First-principles data

otherwise H-terminated Si(001)-2×1, band of the bend of GeH bonded to Ge and two Si (2 modes per cell) at the reacting site after the step SiH3CH3(g) → SiH2CH3* + H* (at the two atoms of one dimer (bare Ge and bare Ge)), in-plane cell area of 2.4 nm²; r2SCAN+rVV10 (remark: the product may have lower forms); intensity-weighted mean harmonic frequency: 567 1/cm; harmonic band position after H → D exchange: 405 1/cm
β-Si3N4(0001) surface terminated with 6.0 NH2 and 6.0 NH per nm², band of the umbrella of CH3 bonded to Si (2 modes per cell) at the reacting site after the step N-H* + SiMe2(NMe2)2 → N-SiMe2(NMe2)* + HNMe2, in-plane cell area of 1.5 nm²; DFT-PBEsol (remark: such values missed their lab check in r2SCAN+rVV10; the product may have lower forms); intensity-weighted mean harmonic frequency: 1205 1/cm
gaseous OsH2⁺, quartet, cation of: osmium dihydride; ωB97X-D3(BJ); harmonic frequency ω_1 (of 3 modes, lowest first): 684 1/cm; harmonic frequency ω_2 (of 3 modes, lowest first): 2214 1/cm; harmonic frequency ω_3 (of 3 modes, lowest first): 2281 1/cm
alpha-Al2O3, pair made of calcium incorporated on the aluminum sublattice and carbon incorporated on the aluminum sublattice, charge -2, C1 symmetry, local vibrational mode: the highest of 2, mainly a stretch of O-C; RPBE at r2SCAN's lattice (remark: its lab check passed, but had no case like this); harmonic frequency: 1253 1/cm
α-cristobalite SiO2(101) with 4.9 single silanols per nm², band of the Si-H stretch of SiH3 bonded to O (the higher in wavenumber of 2 such; 2 modes per cell) at the reacting site before the step O-SiH3* + H2O → O-SiH2(OH)* + H2 (earlier: SiH3(NiPr2) binds at O-H and loses NiPr2 as HNiPr2), 1.6 nm² cell; DFT-PBEsol (remark: such values missed their lab check in r2SCAN+rVV10); intensity-weighted mean harmonic frequency: 2177 1/cm
AlN(10-10) slab with a single H adsorbed on every top-layer N and a single NH2 on every top-layer Al, band of the rock of NH2 bonded to Al (3 modes per cell) at the reacting site after the step N-H* + MoO2Cl2 → N-MoO2Cl* + HCl, in-plane cell area of 0.9 nm²; r2SCAN+rVV10 (remark: the product may have lower forms; less sure, as it couples to atoms that were held); intensity-weighted mean harmonic frequency: 737 1/cm; harmonic band position after H → D exchange: 562 1/cm
4H-CSi, pair made of an interstitial oxygen atom and phosphorus incorporated on the silicon sublattice, 4H polytype, charge +1, C1 symmetry, local vibrational mode: the 3rd highest of 3 found about its light atoms, mostly of atoms other than the defect's O and P, in a phonon gap; RPBE at r2SCAN's lattice (remark: its lab check passed, but had no case like this; the defect has a further local mode, which wasn't calculated); harmonic frequency: 697 1/cm
gaseous HSO2⁻, singlet, anion of: hydridodioxosulfur; ωB97X-D3(BJ); harmonic frequency ω_1 (of 6 modes, lowest first): 473 1/cm; harmonic frequency ω_2 (of 6 modes, lowest first): 1033 1/cm; harmonic frequency ω_3 (of 6 modes, lowest first): 1062 1/cm; harmonic frequency ω_4 (of 6 modes, lowest first): 1074 1/cm; harmonic frequency ω_5 (of 6 modes, lowest first): 1145 1/cm; harmonic frequency ω_6 (of 6 modes, lowest first): 2077 1/cm
monoclinic HfO2, pair made of an interstitial nitrogen atom and an interstitial nitrogen atom, charge +2, at a 3-fold site of O, C1 symmetry, local vibrational mode: the 3rd highest of 4; PBEsol at r2SCAN's lattice (remark: its lab check passed, but had no case like this); harmonic frequency: 1068 1/cm
gaseous PbOF⁺, singlet, cation of: fluorooxolead; ωB97X-D3(BJ) (remark: a ground state's spin is unsure); harmonic frequency ω_1 (of 3 modes, lowest first): 214 1/cm; harmonic frequency ω_2 (of 3 modes, lowest first): 554 1/cm; harmonic frequency ω_3 (of 3 modes, lowest first): 923 1/cm
rutile SnO2 [P42/mnm], interstitial O, charge +1, C1 but nearly C2 symmetry, local vibrational mode: the 2nd highest of 2, in a phonon gap; DFT-r2SCAN (remark: its lab check passed, but had no case like this); harmonic frequency: 416 1/cm; ω_harm (¹⁶O→¹⁸O at defect O): 407 1/cm; harmonic wavenumber after ¹⁶O → ¹⁸O isotope substitution at an O site 1.33 Å from the defect O atom: 404 1/cm
fluorinated wurtzite ZnO(0001), with 5.6 bridging F per nm², band of the symmetric Zn-F stretch of F bonded to three Zn (mixed with the motion of the slab's own bonds; 6 modes per cell), 1.1 nm² cell; r2SCAN+rVV10 (remark: such values missed their lab check in r2SCAN+rVV10; the slab has an unscreened polarization field; less sure, as it couples to atoms that were held); intensity-weighted mean harmonic frequency: 365 1/cm
gaseous SbOBr⁺, doublet, cation of: bromooxoantimony; ωB97X-D3(BJ); harmonic frequency ω_1 (of 3 modes, lowest first): 134 1/cm; harmonic frequency ω_2 (of 3 modes, lowest first): 318 1/cm; harmonic frequency ω_3 (of 3 modes, lowest first): 684 1/cm
2×1-reconstructed (100) face of germanium with each row consisting of identically oriented OH–Ge–Ge–H dimers, band of the Ge-O stretch of OH bonded to Ge (one mode per cell) at the reacting site after the step O-H* + Hf(NMe2)4 → O-Hf(NMe2)3* + HNMe2, in-plane cell area of 1.3 nm²; rev-vdW-DF2 (remark: the product may have lower forms); harmonic vibrational frequency: 645 1/cm
2H-Se2W, pair made of tantalum incorporated on the tungsten sublattice and nitrogen incorporated on the selenium sublattice, 2H polytype, at the measured lattice, charge -1, Cs symmetry, local vibrational mode: the 2nd highest of 4; DFT-PBEsol; harmonic frequency: 574 1/cm
ordered Hf0.5Zr0.5O2 [Pc, no. 7], pair made of an interstitial hydrogen atom and strontium incorporated on the hafnium sublattice, polar orthorhombic phase, Hf and Zr in alternate (001) planes, charge -1, C1 symmetry, local vibrational mode: the highest of 2, mainly a stretch of O-H; HSE06 at r2SCAN's lattice; harmonic frequency: 3685 1/cm